r²SCAN+DMFT at 600 K with a fixed double counting, paramagnetic run on TaMn (No. 166) finished: theoretical paramagnetic-phase band gap from dynamical mean-field theory = 0.0 eV, largest DMFT instantaneous local moment m_inst along the spin quantisation axis = 2.14 μB, largest persistent on-site moment along one axis in the paramagnetic DMFT solution = 0.76 μB
r²SCAN+DMFT at 600 K with a fixed double counting, paramagnetic run on Ba2Fe3CdAs4 (No. 129), double counting: fixed, bands: r2scan, kelvin: 600 finished: theoretical paramagnetic-phase band gap from dynamical mean-field theory = 0.0 eV, largest persistent on-site moment along one axis in the paramagnetic DMFT solution = 1.51 μB, largest DMFT instantaneous local moment m_inst along the spin quantisation axis = 2.30 μB